HfGeAs2 [P21/m, No. 11] was studied in r2SCAN+rVV10, where its formation enthalpy equals -0.54 eV per atom.